Calculated properties

## the reaction Si(CH3)(OC(CH3)(CHC(CH3)(O)))* → acac* + SiCH3* on Co(0001), acac: acetylacetonate
harmonic transition-state theory on optB88-vdW//rev-vdW-DF2 results
remark: the same calculation in rev-vdW-DF2 missed its lab check on barriers
log10 of the forward rate constant in s⁻¹ at 200 °C: 6.3
log10 of the forward rate constant in s⁻¹ at 300 °C: 7.4
log10 of the forward rate constant in s⁻¹ at 400 °C: 8.2
log10 of the reverse rate constant in s⁻¹ at 300 °C, per site at unit coverages: 8.8

## dissociation of adsorbed AlBrCl2 into adsorbed AlBrCl and Cl on the Al/Sc-terminated Al3Sc(111) surface
harmonic transition-state theory on RPBE//rev-vdW-DF2 results
log10 of the forward rate constant in s⁻¹ at 200 °C: 10.3
log10 of the forward rate constant in s⁻¹ at 300 °C: 10.7
log10 of the forward rate constant in s⁻¹ at 400 °C: 11.0
log10 of the reverse rate constant in s⁻¹ at 300 °C, per site at unit coverages: 9.4
log₁₀ of the surface reaction probability per collision from the gas phase at 300 °C: 0.0

## the reaction Al(CH3)* → Al* + CH3* on Al-terminated γ-TiAl(110)
harmonic transition-state theory on RPBE//rev-vdW-DF2 results
remark: may include the slab's own magnetism
log10 of the forward rate constant in s⁻¹ at 200 °C: -1.2
log10 of the forward rate constant in s⁻¹ at 300 °C: 1.1
log10 of the forward rate constant in s⁻¹ at 400 °C: 2.8
log10 of the reverse rate constant in s⁻¹ at 300 °C, per site at unit coverages: 10.7

## reaction Ru(dmbd)(CO)3* + O* → Ru(CO)3* + CH3C(CH2)C(CH3)CH2O* on Ru(10-15), dmbd: 2,3-dimethylbutadiene
harmonic transition-state theory on r2SCAN+rVV10//rev-vdW-DF2 results
remark: the same calculation in rev-vdW-DF2 missed its lab check on barriers; only an estimate, as no saddle converged
log10(kf/s⁻¹) at 200 °C, per site at unit coverages: -13.0
log10(kf/s⁻¹) at 300 °C, per site at unit coverages: -7.9
log10(kf/s⁻¹) at 400 °C, per site at unit coverages: -4.3
log10 of the reverse rate constant in s⁻¹ at 300 °C, per site at unit coverages: -13.3

## the reaction CH3NH* → CH2NH* + H* on Si-terminated MnP-type RhSi(011) (axes b < a < c)
harmonic transition-state theory on r2SCAN+rVV10//rev-vdW-DF2 results
remark: the same calculation in rev-vdW-DF2 missed its lab check on barriers
log10 of the forward rate constant in s⁻¹ at 200 °C: 3.2
log10 of the forward rate constant in s⁻¹ at 300 °C: 4.7
log10 of the forward rate constant in s⁻¹ at 400 °C: 5.7
log10 of the reverse rate constant in s⁻¹ at 300 °C, per site at unit coverages: 11.1

## the reaction Cu(cyclo[CH2CH2CHCHCH2CHCHCH])(hfac)* → Cu(hfac)* + cyclo[CH2CH2CHCHCH2CHCHCH]* on Al-terminated θ-CuAl2(001), hfac: hexafluoroacetylacetonate
harmonic transition-state theory on rev-vdW-DF2 results
remark: this method missed its lab check on barriers; a pose with a barely broken bond is lower; the saddle has no imaginary mode on a rigid slab; further bonds break past the saddle
log10 of the forward rate constant in s⁻¹ at 200 °C: 0.6
log10 of the forward rate constant in s⁻¹ at 300 °C: 2.8
log10 of the forward rate constant in s⁻¹ at 400 °C: 4.4

## dissociation of adsorbed SiCl2I into adsorbed SiClI and Cl on the Ni/Si-terminated NiSi(111) surface
harmonic transition-state theory on r2SCAN+rVV10//rev-vdW-DF2 results
remark: the same calculation in rev-vdW-DF2 missed its lab check on barriers
log10 of the forward rate constant in s⁻¹ at 200 °C: 10.0
log10 of the forward rate constant in s⁻¹ at 300 °C: 10.5
log10 of the forward rate constant in s⁻¹ at 400 °C: 10.8

## the reaction PH3* → PH2* + H* on Al/Ni-terminated NiAl(110)
harmonic transition-state theory on RPBE//rev-vdW-DF2 results
log10 of the forward rate constant in s⁻¹ at 200 °C: 8.8
log10 of the forward rate constant in s⁻¹ at 300 °C: 9.4
log10 of the forward rate constant in s⁻¹ at 400 °C: 9.9
log10 of the reverse rate constant in s⁻¹ at 300 °C, per site at unit coverages: 8.0
log₁₀ of the surface reaction probability per collision from the gas phase at 300 °C: -2.8

## the reaction MoO2(acac)2* → MoO2(acac)* + acac* on Mo(110) precovered with 9.1 H per nm², 1.75 nm² cell, acac: acetylacetonate
harmonic transition-state theory on optB88-vdW//rev-vdW-DF2 results
remark: the same calculation in rev-vdW-DF2 missed its lab check on clean surfaces' barriers; the barrier may be too high, as the path starts above the reactants' lowest state; the path may rise further; only an estimate, as no saddle converged; may be too fast, as any rise to the separated fragments isn't counted
log10 of the forward rate constant in s⁻¹ at 200 °C: -1.0
log10 of the forward rate constant in s⁻¹ at 300 °C: 1.5
log10 of the forward rate constant in s⁻¹ at 400 °C: 3.2
log10(reaction probability per collision from the gas) at 300 °C, site blocking by the layer ignored: 0.0

## reaction Mo(CH3C(CH2)(CH3)N)((CH3)3CN)* → Mo((CH3)3CN)* + CH3C(CH2)(CH3)N* on Si-terminated tetragonal MoSi2(112)
harmonic transition-state theory on r2SCAN+rVV10//rev-vdW-DF2 results
remark: the same calculation in rev-vdW-DF2 missed its lab check on barriers; a much lower path may exist; no saddle, and the path may rise further
log10 of the forward rate constant in s⁻¹ at 200 °C: 1.7
log10 of the forward rate constant in s⁻¹ at 300 °C: 3.5
log10 of the forward rate constant in s⁻¹ at 400 °C: 4.9

## the reaction H2O* + I* → HI* + OH* on Ir(111)
harmonic transition-state theory on RPBE//rev-vdW-DF2 results
log10(kf/s⁻¹) at 200 °C, per site at unit coverages: -8.8
log10(kf/s⁻¹) at 300 °C, per site at unit coverages: -5.2
log10(kf/s⁻¹) at 400 °C, per site at unit coverages: -2.7
log10 of the reverse rate constant in s⁻¹ at 300 °C, per site at unit coverages: 11.5

## Mo(HI)(NH)I3* dissociation to Mo(NH)I3* + HI* on β-Mo2N(001) (Mo/N termination)
harmonic transition-state theory on r2SCAN+rVV10//rev-vdW-DF2 results
remark: the same calculation in rev-vdW-DF2 missed its lab check on barriers; the program warned about an electronic state; only an estimate, as no saddle converged
log10 of the forward rate constant in s⁻¹ at 200 °C: 9.5
log10 of the forward rate constant in s⁻¹ at 300 °C: 10.0
log10 of the forward rate constant in s⁻¹ at 400 °C: 10.3
log10 of the reverse rate constant in s⁻¹ at 300 °C, per site at unit coverages: 6.6

## decomposition of a surface-bound C6 chain to 2 CCC adsorbates on the (111) surface of rhodium, chain-C6: a chain of bare carbon atoms
harmonic transition-state theory on rev-vdW-DF2 results
remark: this method missed its lab check on barriers; the surface itself rearranges
log10 of the forward rate constant in s⁻¹ at 200 °C: -4.5
log10 of the forward rate constant in s⁻¹ at 300 °C: -1.6
log10 of the forward rate constant in s⁻¹ at 400 °C: 0.4
log10 of the reverse rate constant in s⁻¹ at 300 °C, per site at unit coverages: 1.2

## splitting of chemisorbed CCC into adsorbed C2 and adsorbed C on C54-TiSi2(111) terminated by Si
harmonic transition-state theory on r2SCAN+rVV10//rev-vdW-DF2 results
remark: the same calculation in rev-vdW-DF2 missed its lab check on barriers; the surface itself rearranges
log10 of the forward rate constant in s⁻¹ at 200 °C: 0.1
log10 of the forward rate constant in s⁻¹ at 300 °C: 2.5
log10 of the forward rate constant in s⁻¹ at 400 °C: 4.1
log10 of the reverse rate constant in s⁻¹ at 300 °C, per site at unit coverages: 3.0

## surface reaction N(CH3)2(ads) + HCOOH(ads) → HN(CH3)2(ads) + HCOO(ads) on W(110)
harmonic transition-state theory on RPBE//rev-vdW-DF2 results
log10(kf/s⁻¹) at 200 °C, per site at unit coverages: 8.0
log10(kf/s⁻¹) at 300 °C, per site at unit coverages: 8.9
log10(kf/s⁻¹) at 400 °C, per site at unit coverages: 9.5
log10 of the reverse rate constant in s⁻¹ at 300 °C, per site at unit coverages: 4.7

## reaction SiN(CH3)2* → N(CH3)2* + Si* on Si-terminated ZrSi2(021) (axes c < a < b)
harmonic transition-state theory on rev-vdW-DF2 results
remark: this method missed its lab check on barriers
log10 of the forward rate constant in s⁻¹ at 200 °C: 1.9
log10 of the forward rate constant in s⁻¹ at 300 °C: 3.6
log10 of the forward rate constant in s⁻¹ at 400 °C: 4.7
log10 of the reverse rate constant in s⁻¹ at 300 °C, per site at unit coverages: 1.6

## reaction IrCl(CO)3* + H* → Ir(CO)3* + HCl* on the Al/Ir-terminated IrAl(110) surface
harmonic transition-state theory on r2SCAN+rVV10//rev-vdW-DF2 results
remark: the same calculation in rev-vdW-DF2 missed its lab check on barriers; an earlier saddle may be higher
log10(kf/s⁻¹) at 200 °C, per site at unit coverages: 1.7
log10(kf/s⁻¹) at 300 °C, per site at unit coverages: 3.9
log10(kf/s⁻¹) at 400 °C, per site at unit coverages: 5.4
log10 of the reverse rate constant in s⁻¹ at 300 °C, per site at unit coverages: 11.1

## elementary step BI2* + * → BI* + I* on Cu(111)
harmonic transition-state theory on r2SCAN+rVV10//rev-vdW-DF2 results
remark: the same calculation in rev-vdW-DF2 missed its lab check on barriers; no saddle, as the path falls straight to the products
log10 of the forward rate constant in s⁻¹ at 200 °C: 12.0
log10 of the forward rate constant in s⁻¹ at 300 °C: 12.0
log10 of the forward rate constant in s⁻¹ at 400 °C: 12.1
log10 of the reverse rate constant in s⁻¹ at 300 °C, per site at unit coverages: 5.9

## hydrogen transfer from adsorbed Ta(CH3)(NH)Cl2 to the N-terminated ε-TaN(10-11) surface to form adsorbed Ta(CH3)NCl2
harmonic transition-state theory on rev-vdW-DF2 results
remark: this method missed its lab check on barriers; the barrier may be far too high, as the path may not begin at the reactant's lowest pose
log10 of the forward rate constant in s⁻¹ at 200 °C: 5.4
log10 of the forward rate constant in s⁻¹ at 300 °C: 6.9
log10 of the forward rate constant in s⁻¹ at 400 °C: 8.0
log10 of the reverse rate constant in s⁻¹ at 300 °C, per site at unit coverages: -1.1

## the reaction AlClF* → AlF* + Cl* on Al-terminated Al3Ti(110)
harmonic transition-state theory on optB88-vdW//rev-vdW-DF2 results
remark: the same calculation in rev-vdW-DF2 missed its lab check on barriers
log10 of the forward rate constant in s⁻¹ at 200 °C: 8.0
log10 of the forward rate constant in s⁻¹ at 300 °C: 8.9
log10 of the forward rate constant in s⁻¹ at 400 °C: 9.5
log10 of the reverse rate constant in s⁻¹ at 300 °C, per site at unit coverages: 12.3

## splitting of surface-bound SiCl2SiCl3 into surface-bound SiCl3 and SiCl2 on the Si-terminated (210) face of TiSi (b shortest, a longest)
harmonic transition-state theory on r2SCAN+rVV10//rev-vdW-DF2 results
remark: the same calculation in rev-vdW-DF2 missed its lab check on barriers; an earlier saddle may be higher
log10 of the forward rate constant in s⁻¹ at 200 °C: 5.8
log10 of the forward rate constant in s⁻¹ at 300 °C: 6.9
log10 of the forward rate constant in s⁻¹ at 400 °C: 7.7
log10 of the reverse rate constant in s⁻¹ at 300 °C, per site at unit coverages: 3.1

## formation of Mo(C6H6)* and cyclo[CCHCHCHCHCH]* from Mo(cyclo[CCHCHCHCHCH])(C6H6)* on the Mo3Si(110) surface terminated by Si atoms
harmonic transition-state theory on RPBE//rev-vdW-DF2 results
log10 of the forward rate constant in s⁻¹ at 200 °C: 9.5
log10 of the forward rate constant in s⁻¹ at 300 °C: 10.1
log10 of the forward rate constant in s⁻¹ at 400 °C: 10.5
log10 of the reverse rate constant in s⁻¹ at 300 °C, per site at unit coverages: 5.9

## the reaction CO* → C* + O* on N/Ti-terminated TiN(100)
harmonic transition-state theory on RPBE//rev-vdW-DF2 results
log10 of the forward rate constant in s⁻¹ at 200 °C: -7.8
log10 of the forward rate constant in s⁻¹ at 300 °C: -4.5
log10 of the forward rate constant in s⁻¹ at 400 °C: -2.1
log10 of the reverse rate constant in s⁻¹ at 300 °C, per site at unit coverages: 2.9
log₁₀ of the surface reaction probability per collision from the gas phase at 300 °C: -16.0